Calculated properties

crystal & symmetry & system & method & remark & result \\
\hline
TaBaNO$_2$ & #74 & - & MACE-MPA-0 (machine-learned potential) & - & volume 14.3 Å³/atom \\
BiCoRbCl$_6$ & #149 & - & DFT-PBEsol & - & largest spin moment on one atom 2.461 μB; elastic constant C11 35.19 GPa; elastic constant C12 19.60 GPa; elastic constant C13 11.36 GPa; elastic constant C33 14.95 GPa; elastic constant C44 -14.08 GPa \\
ordered NbW$_{0.5}$Mo$_{0.5}$Se$_4$ & #156 & neutral Se vacancy defect (site 7 of 8), 36-atom cell & r2SCAN+rVV10 & - & mean outward shift of the defect site's first shell of neighbours 0.228 Å; largest shift of a host atom 0.528 Å \\
Cu$_2$Zr$_2$P$_3$ & #2 & neutral native P interstitial, 28-atom cell, from the pure elements & DFT (LDA) & doubtful: it includes the strain energy of another functional's geometry & defect formation energy 1.86 eV \\
CsCl-type CoSi & Pm-3m & - & DFT (LDA) & - & density of states within about 0.4 eV of the Fermi level 0.844 states/eV per atom; spin polarisation near the Fermi level -10.38 %; largest spin moment on one atom 0.222 μB \\
Zn$_2$AuRu & #123 & neutral Zn vacancy defect, 32-atom cell & DFT (r2SCAN) & - & density of states within about 0.4 eV of the Fermi level 0.471 states/eV per atom \\
Cr3Si-type Nb$_3$Si & - & - & SCAN+rVV10 & - & density of states within about 0.4 eV of the Fermi level 1.014 states/eV per atom \\
Zn$_2$Cu$_2$Ca & #139 & neutral Ca vacancy defect, 25-atom cell & DFT (r2SCAN) & - & density of states within about 0.4 eV of the Fermi level 0.405 states/eV per atom \\
GeRhTe$_3$ & #148 & - & r2SCAN+D3(BJ) & - & energy of formation -0.30 eV/atom \\
SnC (tin monocarbide) & #12 & - & DFT (r2SCAN) & - & density of states within about 0.4 eV of the Fermi level 0.255 states/eV per atom \\
trirutile VTa$_2$O$_6$(100) surface & - & 9.5 Å film & DFT (r2SCAN) & not the ground state & net moment 0.33 μB/atom \\
cubic Laves phase LaAl2 & Fd-3m & Ge substituting for Al, 1 in 16 & DFT-PBEsol & - & density of states within about 0.4 eV of the Fermi level 0.622 states/eV per atom \\
Zr$_3$Hf$_4$CN$_6$ & #8 & - & DFT (r2SCAN) & - & lattice constant a 5.595 Å; lattice constant b 3.231 Å; lattice constant c 18.59 Å \\
Ca2RhAl3 & P63/mmc & (10-10) surface, 14.4 Å film & HSE12s & - & density of states within about 0.2 eV of the Fermi level 0.429 states/eV per atom \\
TlGaSe2 & I4/mcm & (100) surface, 4.0 Å film & MS1 & doubtful: it includes the strain energy of another functional's geometry & surface energy 0.18 J/m2 \\
NiC$_2$N$_2$S$_2$ & #12 & neutral N-on-S antisite, 42-atom cell, from the pure elements & hybrid DFT (HSE06) & doubtful: it includes the strain energy of another functional's geometry & defect formation energy 2.00 eV \\
CuAgIrY$_3$Mg$_3$ & #143 & neutral Mg-on-Y antisite, 27-atom cell, from the pure elements & vdW-DF3-opt2 & doubtful: it includes the strain energy of another functional's geometry & defect formation energy 0.84 eV \\
Pt$_2$FeW(110) surface & #123 & 7.7 Å film & EAM (force field) & - & surface energy 2.40 J/m2 \\
CuPt$_4$ & #87 & - & DFT-PBEsol & - & energy of formation -0.07 eV/atom \\
FeC6Sn2N6 & P-3 & sheet, 2 layers & HSE12s+SOC & - & mean electron mass 2.02 m_e \\
MoV$_3$N$_4$ & #187 & - & N12 & doubtful: it includes the strain energy of another functional's geometry & energy of mixing from MoN and VN in the P-6m2 structure -30.52 meV/atom \\
Sn$_2$In$_3$Mg & - & (010) surface slab, about 14 Å thick (on the ordered crystal's own axes), with Ge for the outermost Sn & TM & - & work function 4.13 eV \\
VTiSi$_4$ & #12 & - & r2SCAN+rVV10 & - & volume 13.4 Å³/atom \\
ordered W$_{0.5}$Mo$_{0.5}$SSe & #12 & 2D form, 1 layer & SevenNet-l3i5+D3(BJ) (machine-learned potential) & - & cleavage energy 0.54 J/m2 \\